CsYIn2Br6 (#146), I_Br (site 1 of 2), 1 out of 18
functional: HSE06
remark: doubtful: it includes the strain energy of another functional's geometry
substitution energy: 0.50 eV

MgSc6In (#123), Cd_Sc (next to 2 In, 2 Mg and 8 Sc), 1 out of 24
functional: HSE06
substitution energy: -0.51 eV

chalcostibite copper antimony disulphide, Pd_Cu, 1 out of 8
functional: PET-OMat-S (machine-learned potential)
substitution energy: 0.66 eV

ZrTa2NbN4 (#99), Sn_Zr, 1 out of 4
functional: HSE06
remark: doubtful: the cell isn't fully relaxed
substitution energy: 6.87 eV